{"compound": "Mo3WS8", "space_group": "Pmm2", "system": "neutral S vacancy (VS) (site 1 of 4), relative to the pure elements, supercell of 24 atoms", "method": "SevenNet-l3i5+D3(BJ) (machine-learned potential)", "energy of formation [eV]": 3.2}
{"compound": "GaIn3TeSe3", "space_group": "P3m1", "system": "neutral Se vacancy (VSe) (site 1 of 3), relative to the pure elements, supercell of 32 atoms", "method": "SevenNet-l3i5+D3(BJ) (machine-learned potential)", "energy of formation [eV]": 1.9}
{"compound": "Hf3Ge2", "space_group": "P4/mbm", "system": "neutral Ge vacancy (VGe), in the germanium-rich limit, using a cell of 30 atoms", "method": "r²SCAN", "remark": "doubtful: it includes the strain energy of another functional's geometry", "energy of formation [eV]": 3.3}
{"compound": "SrTiO3 (strontium titanate)", "space_group": "Amm2", "system": "neutral Ti vacancy (VTi), relative to the pure elements, supercell of 30 atoms", "method": "GGA-PBE", "energy of formation [eV]": 14.7}
{"compound": "Sn2Hg2Ca3Sr", "space_group": "P-4m2", "system": "neutral antisite Ca on the Hg sublattice (CaHg), relative to the pure elements, supercell of 32 atoms", "method": "PET-OMat-S+D3(BJ) (machine-learned potential)", "energy of formation [eV]": 0.8}
{"compound": "HfSi5N8", "space_group": "I-4", "system": "neutral Li interstitial, 28-atom cell, from the pure elements", "method": "GGA-PBEsol", "energy of formation [eV]": 2.6}
{"compound": "LiGaS2", "space_group": "Pmn21", "system": "neutral S vacancy (next to 1 Ga and 3 Li), 32-atom cell, from the pure elements", "method": "GGA-PBE", "remark": "doubtful: it includes the strain energy of another functional's geometry", "energy of formation [eV]": 1.5}
{"compound": "GaIn2P3", "space_group": "P3m1", "system": "neutral antisite Ga on the In sublattice (GaIn) (site 1 of 4), relative to the pure elements, supercell of 36 atoms", "method": "rev-vdW-DF2", "remark": "doubtful: it includes the strain energy of another functional's geometry", "energy of formation [eV]": -0.5}
{"compound": "Nb2LiNaO6", "space_group": "R3", "system": "neutral antisite Li on the Nb sublattice (LiNb) (site 2 of 2), relative to the pure elements, supercell of 40 atoms", "method": "GGA-PBEsol", "remark": "doubtful: it includes the strain energy of another functional's geometry", "energy of formation [eV]": 12.2}
{"compound": "Ga3P2As", "space_group": "I-4m2", "system": "neutral As vacancy, 30-atom cell, from the pure elements", "method": "rSCAN", "remark": "doubtful: it includes the strain energy of another functional's geometry", "energy of formation [eV]": 3.1}
{"compound": "TiHf3O8", "space_group": "Fmm2", "system": "neutral H interstitial (H_i), relative to the pure elements, supercell of 24 atoms", "method": "MACE-MPA-0 (machine-learned potential)", "energy of formation [eV]": 0.4}
{"compound": "moissanite-6H (silicon carbide)", "system": "neutral antisite C on the Si sublattice (CSi) (site 1 of 3), in the carbon-rich limit, using a cell of 48 atoms", "method": "GGA-PBE", "remark": "doubtful: it includes the strain energy of another functional's geometry", "energy of formation [eV]": 3.0}
{"compound": "Ge3Si7", "space_group": "Cm", "system": "neutral F interstitial (F_i), in the silicon-rich limit, using a cell of 30 atoms", "method": "SevenNet-l3i5 (machine-learned potential)", "energy of formation [eV]": -1.2}
{"compound": "ZrHf3O8", "space_group": "P-4m2", "system": "neutral Hf vacancy (VHf) (site 2 of 2), relative to the pure elements, supercell of 48 atoms", "method": "MACE-MPA-0 (machine-learned potential)", "energy of formation [eV]": 16.0}
{"compound": "BiIn2GaO6", "space_group": "R3", "system": "neutral Bi-on-In antisite (site 1 of 2), 30-atom cell, from the pure elements", "method": "DFT-LDA", "remark": "doubtful: it includes the strain energy of another functional's geometry", "energy of formation [eV]": 0.8}
{"compound": "1T-TiTe2", "space_group": "P-3m1", "system": "neutral Ti vacancy, 27-atom cell, Te-rich", "method": "r²SCAN+D3(BJ)", "energy of formation [eV]": 1.4}
{"compound": "wurtzite zinc telluride", "system": "neutral O interstitial (O_i), in the tellurium-rich limit, using a cell of 36 atoms", "method": "GGA-PBE", "remark": "doubtful: it includes the strain energy of another functional's geometry", "energy of formation [eV]": 0.2}
{"compound": "CoTiGe", "space_group": "P31m", "system": "neutral B interstitial (B_i), relative to the pure elements, supercell of 27 atoms", "method": "r²SCAN", "remark": "doubtful: it includes the strain energy of another functional's geometry", "energy of formation [eV]": 1.2}
{"compound": "SiMoN2", "space_group": "P3m1", "system": "neutral Mo vacancy (VMo), relative to the pure elements, supercell of 36 atoms", "method": "MACE-MPA-0 (machine-learned potential)", "energy of formation [eV]": 1.7}
{"compound": "BaSe3", "space_group": "P-421m", "system": "neutral Se vacancy (6-fold site), 32-atom cell, Se-rich", "method": "GGA-PBEsol", "energy of formation [eV]": 0.9}
{"compound": "GaIn3Sb4", "space_group": "R3m", "system": "neutral In vacancy (VIn) (site 1 of 3), relative to the pure elements, supercell of 32 atoms", "method": "optB88-vdW", "remark": "doubtful: it includes the strain energy of another functional's geometry", "energy of formation [eV]": 1.6}
{"compound": "Si2GeN4", "space_group": "P2_1/m", "system": "neutral N vacancy (VN) (site 4 of 4), relative to the pure elements, supercell of 28 atoms", "method": "MACE-MPA-0+D3(BJ) (machine-learned potential)", "energy of formation [eV]": 4.9}
{"compound": "Ga2AlNP2", "space_group": "Imm2", "system": "neutral P interstitial, 30-atom cell, from the pure elements", "method": "PET-OMat-S+D3(BJ) (machine-learned potential)", "energy of formation [eV]": 0.7}
{"compound": "anatase hafnium oxide", "system": "neutral interstitial O (O_i), in the hafnium-rich limit, using a cell of 30 atoms", "method": "GGA-PBE", "remark": "doubtful: it includes the strain energy of another functional's geometry", "energy of formation [eV]": 6.2}